{"compound": "hexagonal Mg2Ni12Si7", "space_group": "P-6, no. 174", "method": "r2SCAN", "reflectance (450 nm) [%]": 53, "reflectance (550 nm) [%]": 53, "reflectance (633 nm) [%]": 56, "reflectance (650 nm) [%]": 57}
{"compound": "Cs2InAs", "space_group": "Amm2", "method": "r2SCAN+rVV10", "energy above hull [meV/atom]": 85, "cohesive energy [eV/atom]": 2.29, "density [g/cm³]": 4.43}
{"compound": "orthorhombic TlAlSiO4", "space_group": "Pnma, no. 62", "method": "r2SCAN", "mean Bader charge (Tl) [e]": 0.81, "mean Bader charge (Al) [e]": 2.59, "mean Bader charge (Si) [e]": 3.34, "mean Bader charge (O) [e]": -1.68}
{"compound": "monoclinic Ba2AgGa2", "space_group": "C2/m, no. 12", "method": "r2SCAN", "absorption of a small sphere in water (400 to 700 nm) [μm²/μm³]": 28, "absorption of a small sphere in water (700 to 1350 nm) [μm²/μm³]": 6.3}